V6O13 (space group C2/m); r2SCAN, with independent particles; film's extinction coefficient k at 365 nm 0.64; film's refractive index n at 365 nm 2.97
K<sub>4</sub>ZnBi<sub>2</sub> (space group C222<sub>1</sub>, orthorhombic); r2SCAN+rVV10; formation energy -0.47 eV per atom
Ni2InO4 (space group Fd-3m); DFT-r2SCAN; density 6.43 g/cm³; energy above competing phases 63 meV/atom; cohesive energy 4.63 eV/atom; states at Fermi level 0.45 per eV per atom
rhombohedral Al<sub>3</sub>Ni<sub>4</sub>Ge (space group R-3m); DFT-r2SCAN; shear modulus 68 GPa; Young's modulus 181 GPa
tetragonal Co<sub>2</sub>TaB<sub>2</sub>(112) (space group I4/mmm), no spin; DFT-r2SCAN; work function 4.95 eV
orthorhombic PdNiSi<sub>2</sub> (space group Pmc2<sub>1</sub>); r2SCAN with the coupling to phonons; Sommerfeld coefficient γ in r2SCAN 3.06 mJ/(mol K²)
rhombohedral Ta<sub>4</sub>Ag<sub>2</sub>O<sub>11</sub> (space group R-3c); DFT-r2SCAN; formation energy -2.60 eV per atom
MnIn2F6 (space group Imma); r2SCAN+rVV10; theoretical band gap 1.80 eV